DFT results

Task: estimate the HSE06 on r2SCAN geometries result for an In atom (bonded to 4 O; 2.79 Å from the defect) at interstitial H (charge -1; as a hydroxyl; nearest metals In at 2.4 Å, In at 2.7 Å, In at 2.8 Å, In at 2.8 Å and Zn at 3.2 Å) in amorphous In-Zn-O with In:Zn = 5:1 (remark: such values missed their lab check, which had only other elements; a learned potential made the glass; it may ionize in a larger cell; metals trap two of the electrons, and in HSE06 such forms are almost never as stable as charge +1; includes a lasting rearrangement of the glass).
Answer: ¹¹⁵In NQCC (C_Q) 443 MHz

Task: estimate the DFT-r2SCAN result for an In atom (bonded to 6 O; 3.63 Å from the defect) at interstitial H (charge -1; as H on metal; nearest metals Zn at 2.0 Å, In at 2.0 Å, Zn at 2.0 Å, Zn at 2.3 Å and Zn at 3.1 Å) in amorphous In-Zn oxide (In:Zn = 2:1) (remark: such values missed their lab check, which had only other elements; a learned potential made the glass; it may ionize in a larger cell; usually not the lowest form at this charge).
Answer: ¹¹⁵In NQCC (C_Q) -283 MHz and ηQ 0.26

Q: What does DFT-r2SCAN give for an In atom (bonded to 6 O at 2.13 to 2.30 Å) in amorphous In-Ga-O with In:Ga = 2:1 (pristine, quenched model 5) (remark: such values missed their lab check, which had only other elements; a learned potential made the glass)?
A: The ¹¹⁵In NQCC (C_Q) is 183 MHz and the ηQ is 0.23.

Q: What does HSE06 on r2SCAN geometries give for an In atom (bonded to 5 O at 2.05 to 2.21 Å) in amorphous In-Ga-O with In:Ga = 1:1 (pristine, quenched model 5) (remark: such values missed their lab check, which had only other elements; a learned potential made the glass)?
A: The ¹¹⁵In NQCC (C_Q) is 294 MHz.

Task: estimate the LAK on r2SCAN geometries result for an In atom (bonded to 6 O; 2.94 Å from the defect) at an O vacancy holding two H (charge +2; as one H on metal and a hydroxyl; the missing O was bonded to 4 In; nearest metals In at 2.2 Å, In at 2.2 Å, In at 2.2 Å, In at 2.7 Å and In at 3.8 Å) in amorphous In-Ga-O with In:Ga = 3:1 (remark: such values missed their lab check, which had only other elements; a learned potential made the glass).
Answer: ¹¹⁵In NQCC (C_Q) 162 MHz

Q: What does LAK on r2SCAN geometries give for an In atom (bonded to 6 O; 3.71 Å from the defect) at an O vacancy holding one H (charge +1; as H on metal; the missing O was bonded to 4 In; nearest metals In at 2.0 Å, In at 2.2 Å, In at 2.2 Å, In at 2.3 Å and Ga at 3.3 Å) in amorphous In-Ga-Zn oxide (In:Ga:Zn = 3:2:1) (remark: such values missed their lab check, which had only other elements; a learned potential made the glass)?
A: The ¹¹⁵In NQCC (C_Q) is 258 MHz.

Q: What does HSE06 on r2SCAN geometries give for an In atom (bonded to 5 O at 2.02 to 2.24 Å) in amorphous In-Ga-Zn oxide (In:Ga:Zn = 3:1:1) (defect-free, quenched sample 7) (remark: such values missed their lab check, which had only other elements; a learned potential made the glass)?
A: The ¹¹⁵In NQCC (C_Q) is -364 MHz.

Task: estimate the HSE06 on r2SCAN geometries result for an In atom (with a share of the trapped electrons; neighbours O at 2.12, 2.19 and 2.29 Å; nearest metal Zn at 2.90 Å; 3.8 Å from the defect) at interstitial H (charge -1; as a hydroxyl; nearest metals Zn at 2.3 Å, Zn at 2.5 Å, In at 2.8 Å, Zn at 3.3 Å and In at 3.3 Å) in amorphous In-Zn-O with In:Zn = 1:1 (remark: such values missed their lab check, which had only other elements; a learned potential made the glass; it may ionize in a larger cell; metals trap two of the electrons, and in HSE06 such forms are almost never as stable as charge +1).
Answer: ¹¹⁵In NQCC (C_Q) 249 MHz and ηQ 0.78

Task: estimate the DFT-r2SCAN result for an In atom (bonded to 5 O; to 6 O without the defect; 2.20 Å from the defect) at an O vacancy (charge +2; the missing O was bonded to 3 In; nearest metals In at 2.1 Å, In at 2.2 Å, In at 2.4 Å, In at 2.8 Å and In at 3.3 Å) in In2O3 with an amorphous structure (remark: such values missed their lab check, which had only other elements; a learned potential made the glass).
Answer: ¹¹⁵In NQCC (C_Q) -88 MHz and ηQ 0.86